First-principles data

[HSE06 (partly with r2SCAN force constants) + T-matrix and Boltzmann transport] wurtzite GaN (P63mc), Bi on Ga's site, neutral, 1e20 defects/cm³, 300 K, relaxation-time approximation (remark: the same calculation in r2SCAN missed its lab check): frequency below which phonons contribute 50% of κL = 4.1 THz, MFP below which phonons contribute 50% of the lattice thermal conductivity = 110 nm
[HSE06 on r2SCAN geometries] amorphous In-Ga-Zn oxide (In:Ga:Zn = 10:1:1), In atom (bonded to 6 O; to 5 O without the defect; 3.98 Å from the defect) at interstitial H (charge -1; as H on metal; nearest metals In at 1.7 Å, In at 2.2 Å, Zn at 2.3 Å, Zn at 3.4 Å and In at 3.5 Å) (remark: such values missed their lab check, which had only other elements; a learned potential made the glass; usually not the lowest form at this charge; includes a lasting rearrangement of the glass): ¹¹⁵In NMR quadrupolar coupling parameter C_Q = -330 MHz
[HSE06 ΔSCF on r2SCAN+rVV10 geometries] OH-terminated amorphous SiO2 (4.1 OH nm⁻²), O atom (in a molecule with no bond to the surface; bonded to H and C; accepting an H bond from O, donating an H bond to O) of intact adsorbed MeOH, coverage 0.69 × 10¹⁴ cm⁻² (remark: not checked against measurements; one small patch, and a learned potential made the glass; the surface is metastable, as it has a lower form): shift in oxygen 1s binding energy from that of oxygen bonded to hydrogen and carbon in methanol vapour = -0.34 eV
[r2SCAN ΔSCF on r2SCAN+rVV10 geometries] Si0.5Ge0.5(100)(2×1) surface with one hydrogen atom bonded to each end of every dimer, C atom (in C2H5; bonded to 2 H and C, and to Si of the surface) of reacted ZnEt2 (split into C2H5Zn (on Ge) and C2H5 (on Si)), coverage 0.82 × 10¹⁴ cm⁻² (remark: its lab check passed, but had no case like this; one random arrangement of the alloy; other products may be lower): C 1s binding energy (referenced to the vacuum level of the adsorbate-free surface, calibrated to one measured line) = 289.00 eV
[r2SCAN] W_Ta in a-Ta50C25N25, averaged over sites (remark: not checked against measurements; a learned potential made the glass; sites were chosen for an easy hop of the host's atom): Eb(solute–V_Ta), neighbouring pair, positive for attraction = -0.11 eV, hopping barrier to a neighbouring vacant Ta site = 1.46 eV, excess activation energy of vacancy-mediated hopping over Ta's own (hop barrier difference less vacancy binding) = 0.22 eV
[DD-RSH-CAM] monoclinic Al7BN8 (Cm), Mg_{B}, atomically ordered alloy (remark: this method missed its lab check on levels): emission bandwidth at 300 K for electron capture by a center of charge 0 = 0.66 eV
[r2SCAN+rVV10 with HSE06 band edges] In3AlAs4 (P-43m), Ru on In's site, an ordered alloy, in the growth that favours it most, with chemical potentials relative to the elements of -0.63 eV for Ru and -0.34 eV for In (remark: not converged with the cell's size; not checked against measurements): defect formation energy at the valence band maximum (q = +2) = 2.21 eV
[ωB97X-D3(BJ)] gaseous AlMe3(NCMe)⁻, doublet, anion of: (acetonitrile)trimethylaluminium: central atom–ligand distance d(Al–C) = 2.007 Å, d(Al–N) = 1.908 Å, smallest carbon–aluminum–carbon angle = 111 °, largest carbon–aluminum–carbon bond angle = 112 °, minimum C-Al-N angle = 106 °, ∠(C–Al–N)_max = 109 °
[RPBE] Σ3 (77-2)/(1 1 10) [1-10] asymmetric tilt GB in bcc Nb (remark: not checked against measurements): work of separation, W_sep = 3.45 J/m2
[r2SCAN] hexagonal Hf (P6_3/mmc), substitutional Fe solute on the Hf site at the (0001) deformation fault (I2): d_min(Fe–X) at the site nearest the fault plane, X = any neighboring atom = 3.092 Å, dNN(Fe) far from the fault = 3.075 Å, V_rel (far from the fault) = -9.1 Å3
[r2SCAN+rVV10] GaEt3 adsorbed on TiN(111), with a full layer of O in the places of the next N, and H on one O in three, coverage 1.08 per nm², intact (remark: an idealized termination): shortest interfacial Ga-O bond, adsorbate Ga to substrate O = 2.15 Å, largest change in d(Ga–C) from the free to the adsorbed molecule = 0.036 Å
[r2SCAN+rVV10] Ni grown pseudomorphically on Au(100), 1-monolayer film: electron work function = 4.52 eV, shortest adlayer–Au(substrate) interatomic distance, first adlayer = 2.59 Å, mean Bader charge per first-layer atom = 0.28 e, unsigned Hirshfeld spin moment per atom in the outermost layer = 0.93 μB, top-layer d-band center, εd − EF = -1.48 eV
[RPBE//rev-vdW-DF2] CH3CCH(ads) → CH2CCH(ads) + H(ads) on ε-TaN(10-11) (N termination): transition-state energy relative to the adsorbed reactant = 0.50 eV, apparent activation barrier, referenced to the gas-phase reactant = -1.96 eV
[r2SCAN] peroxide O-O bond arising from self-trapping of holes (net charge +2) in InGaZnO4 glass cooled at 3 K ps⁻¹, within a few Å of an O site at the valence band maximum, originally coordinated to four Zn atoms at 1.89, 1.94, 1.99 and 2.10 Å (remark: a learned potential made the glass; not checked against measurements, and a related check on crystals missed; one site in one model): trap depth Ec − Et (0/+2) = 1.31 eV, trap level Et − Ev (0/+2) = 0.04 eV
[r2SCAN+rVV10] amorphous WO3 with 4.1 OH per nm² (a model of tungsten's native oxide), reaction O-H* + MoOF4 → O-MoOF3* + HF, 1.46 nm² cell (remark: not checked against measurements; one patch of a glass that a learned potential made): reaction energy to the adsorbed products, relative to the separated reactants = -0.66 eV, overall reaction energy, separated reactants to separated products = 0.41 eV, reaction energy from the separated reactants to the separated products, with the surface annealed = -0.16 eV, energy of desorption of the volatile product = 1.07 eV
[scalar-relativistic r2SCAN] neutral O atom interacting with a neutral Xe atom in vacuum, minimum-energy electronic state among those found: HOMO energy at 0.2 Å = -2.60 eV, HOMO energy at 0.25 Å = -2.82 eV, HOMO energy at 0.3 Å = -3.28 eV, HOMO energy at 0.35 Å = -3.93 eV, HOMO energy at 0.4 Å = -4.16 eV, HOMO energy at 0.45 Å = -3.95 eV
[RPBE] SrCu2Ga (R-3m) (remark: not checked against measurements): electron-phonon mass enhancement parameter λ = 0.520, transport electron-phonon coupling constant λtr along a = 0.550, transport electron-phonon coupling strength λtr for current along c = 0.623, logarithmic mean phonon energy, ω_log = 8.70 meV
[ωB97M-V//ωB97X-D3(BJ)] dissociative electron attachment to gas-phase PO(OH)2 yielding O⁻ and P(OH)2 (remark: not checked against measurements): reaction threshold energy from thermochemistry at 0 K = 3.86 eV
[r2SCAN+rVV10] amorphous Si3N4 surface with 4.3 NH2 nm⁻² and 4.3 NH nm⁻², reaction C6H5S* + H2 → PhSH + H* at a full inhibitor layer of benzenethiol (bound by PhSH + NH2* → C6H5S* + NH3; 3.4 per nm²), lateral cell area: 1.16 nm² (remark: this method missed its lab check on layers' densities and losses; its edge-sharing tetrahedra may be unusually reactive; one patch of a glass that a learned potential made; the slab has a lower form): activation barrier from the adsorbed state = 2.21 eV, ETS − E(separated reactants) = 2.15 eV, reaction energy to the adsorbed products, relative to the separated reactants = 0.30 eV, overall reaction energy, separated reactants to separated products = 1.06 eV, energy of desorption of the volatile product = 0.75 eV
[r2SCAN+rVV10] In-doped wurtzite AlN with In on 16.7% of cation sites, filling adjacent (0001) planes one after another, Al40In8N48 supercell, zero stress (remark: the same calculation in HSE06 missed its lab check): theoretical bandgap energy (counting any defect levels) = 2.72 eV
[transition-state theory on rev-vdW-DF2//r2SCAN+rVV10 (no better than guessing on published processes)] bare Mo(110) versus methylated amorphous SiO2 (a model of SiOCH), with 2.8 Si-CH3 and 1.4 OH per nm², initial uptake of MoCl5 after the inhibitor butanal (100 Pa; a full layer wherever it stays), precursor at 10 Pa (remark: this method missed its lab check on sticking probabilities; first steps on ideal surfaces, not a film's selectivity; one patch of a glass that a learned potential made; the limits are for a further step that takes 1 s or no time; the slab may have a lower form; this approach missed its lab check on selectivity; uptake on Mo(110) is rough): lower limit of log_10[R_uptake(Mo(110))/R_uptake(SiOCH)] at 400 °C = -4.7, lower limit of log_10[R_uptake(Mo(110))/R_uptake(SiOCH)] at 550 °C = -6.3, upper end of the range of log10(rate on Mo(110) / rate on SiOCH) for uptake at 400 °C = -1.0, upper end of the range of log10(rate on Mo(110) / rate on SiOCH) for uptake at 550 °C = -0.8
[HSE06 + one-dimensional multiphonon theory] bixbyite In2O3, Ni_{In}, In sublattice position coordinated by 6 O atoms, mean separation 2.18 Å, total spin magnetization 1 μB (charge state 0), 2 μB (charge state -1) (remark: such values missed their lab check badly, and real capture can be far faster): direct nonradiative multiphonon electron capture cross section at T = 300 K, initial charge state 0 = 8.9e-16 cm², direct nonradiative multiphonon electron capture cross section at T = 150 K, initial charge state 0 = 1.5e-15 cm², direct nonradiative multiphonon electron capture cross section at T = 450 K, initial charge state 0 = 6.3e-16 cm², nonradiative electron capture coefficient at 300 K, direct multiphonon emission, for a center initially in charge state 0 = 2.2e-08 cm³/s, thermal activation energy of σn near 300 K, electron capture at q = 0 = -0.02 eV
[r2SCAN+rVV10//rev-vdW-DF2] decomposition of adsorbed AlCp(N(CH3)2)2 to adsorbed AlCp(N(CH3)2) and adsorbed N(CH3)2 on the Al/Sc-terminated (111) surface of Al3Sc (remark: the same calculation in rev-vdW-DF2 missed its lab check): transition-state energy relative to the adsorbed reactant = 0.63 eV, apparent activation barrier, referenced to the gas-phase reactant = -1.56 eV
[TASK on r2SCAN geometries] Sb-doped Si (Fd-3m, 9.2×10²⁰ cm⁻³, 1.85 at.% substitutional Sb), periodic neutral impurities, r2SCAN lattice of the undoped host, spin-orbit coupling neglected (remark: not checked against measurements): electron Fermi energy (EF − Ec) from the unperturbed host band structure at the same carrier concentration = 0.270 eV, g(EF) of the undoped host in the rigid-band model at equal electron concentration = 6.2e+21 per eV per cm³
[r2SCAN] a-In–Ga–Zn–O with cation ratio In:Ga:Zn = 2:1:1, O atom (bonded to 4 In; 3.21 Å from the defect) at interstitial H (charge -1; as H on metal; nearest metals Ga at 1.5 Å, In at 2.3 Å, In at 2.9 Å, In at 3.1 Å and In at 3.3 Å) (remark: not checked against measurements; a learned potential made the glass; usually not the lowest form at this charge; includes a lasting rearrangement of the glass; without the cell's charged background, about 0.2 eV higher per unit of positive charge; with the core hole its sign may differ): initial-state O 1s core-level binding energy shift relative to the O average in the defect-free film = -0.10 eV, initial-state O 1s core-level binding energy shift relative to the same atom in the defect-free structure = 0.13 eV
[RPBE on r2SCAN+rVV10 geometries] one Li atom on substrate-free monolayer 1H-WS2 with a W-centred vacancy including three of its first-shell S atoms (cut from the top face) (remark: the same calculation in r2SCAN+rVV10 missed its lab check): −ΔE_ads at the most stable site, relative to the free atom = 2.41 eV, energy at the penetration transition state, referenced to the free atom = -2.15 eV, energy of the lowest-energy site referenced to the adatom on the pristine sheet = -1.46 eV, transition-state energy of through-layer migration, adatom on the pristine layer as reference = -1.20 eV
[one-shot HSE06 on r2SCAN+rVV10 orbitals and geometries] free-standing (111) slab of polar orthorhombic (Pca21) Hf0.5Zr0.5O2 with 5 cation layers, polar axis c, Hf and Zr in alternate planes, with 1 × (3 O replaced by 2 N) on each face per 45 Å² cell (remark: not checked against measurements; the k-mesh can miss a band edge): ionization energy I at the face with positive polarization charge = 5.38 eV, ionization energy of the negative polar surface = 6.67 eV, electron affinity of the positive polar surface = 1.63 eV, electron affinity of the negative polar surface = 2.92 eV, theoretical bandgap energy (counting any surface states) = 3.75 eV
[PBEsol] hexagonal SrAg5 (P6/mmm) (remark: not checked against measurements): ρ₀λ product along a (constant mean free path approximation) = 14.7 ×10⁻¹⁶ Ω m², resistivity–mean free path product for transport along c, constant-λ approximation = 8.30 ×10⁻¹⁶ Ω m², ρλ averaged over directions at constant λ = 11.7 ×10⁻¹⁶ Ω m²
[ωB97M-V//ωB97X-D3(BJ)] gaseous GaCl(AsH3), name: (arsine)chlorogallium: root-mean-square (RMS) radius of the orbital from which the electron is removed in vertical ionization = 2.2 Å
[HSE06 on r2SCAN geometries] a-In–Ga–Zn–O with cation ratio In:Ga:Zn = 2:1:2, In atom (bonded to 5 O at 2.03 to 2.19 Å), sample 1, generated by quenching, no defect introduced (remark: such values missed their lab check, which had only other elements; a learned potential made the glass): ¹¹⁵In NMR quadrupolar coupling parameter C_Q = 153 MHz
[HSE06 (partly with r2SCAN force constants) + T-matrix and Boltzmann transport] monoclinic Ga2O3, C_{Ga}, carbon shifted off the tetrahedral gallium site on relaxation, defects of charge +1 at 1 × 10²⁰ cm⁻³, scattering by free electrons and holes ignored (remark: the same calculation in r2SCAN missed its lab check on dopants that give free carriers): mean rate of pure mass-difference scattering of phonons by defects at 1.5 THz = 0.25 ns⁻¹, mean rate of pure mass-difference scattering of phonons by defects at 2 THz = 0.87 ns⁻¹, mean rate of pure mass-difference scattering of phonons by defects at 3 THz = 3.5 ns⁻¹, mean rate of pure mass-difference scattering of phonons by defects at 4 THz = 14 ns⁻¹, mean rate of pure mass-difference scattering of phonons by defects at 6 THz = 49 ns⁻¹
[r2SCAN] a-In–Ga–Zn–O with cation ratio In:Ga:Zn = 4:1:1, Ga atom (neighbours O at 1.88, 1.91, 1.92 and 1.99 Å; H at 1.72 Å; nearest metal In at 3.05 Å; 1.72 Å from the defect) at an O vacancy holding two H (charge 0; as two H on metals; the missing O was bonded to 2 In, 1 Ga and 1 Zn; nearest metals Ga at 2.0 Å, In at 2.4 Å, Zn at 2.4 Å, In at 2.5 Å and In at 3.2 Å) (remark: such values missed their lab check; a learned potential made the glass): ⁷¹Ga quadrupolar coupling constant C_Q = -11.4 MHz, EFG tensor asymmetry = 0.73